Calculated properties

a-InGaZnO₄ (cooling rate 270 K/ps), Zn atom (bonded to 4 O; 3.41 Å from the defect) at an O vacancy holding one H (charge +1; as H on metal; the missing O was bonded to 1 In and 2 Zn; nearest metals Zn at 1.8 Å, In at 2.2 Å, Zn at 2.3 Å, In at 2.8 Å and Ga at 3.1 Å) by r2SCAN (remark: such values missed their lab check; a learned potential made the glass; includes a lasting rearrangement of the glass) -> ⁶⁷Zn C_Q -23.5 MHz, asymmetry η_Q of the quadrupole coupling tensor 0.26
a-In–Ga–Zn–O with cation ratio In:Ga:Zn = 1:1:2, Zn atom (bonded to 4 O; 3.95 Å from the defect) at interstitial H (charge +1; as a hydroxyl; nearest metals Zn at 2.3 Å, In at 2.6 Å, In at 2.8 Å, Ga at 2.8 Å and Zn at 3.3 Å) by LAK on r2SCAN geometries (remark: such values missed their lab check; a learned potential made the glass) -> ⁶⁷Zn C_Q 21.1 MHz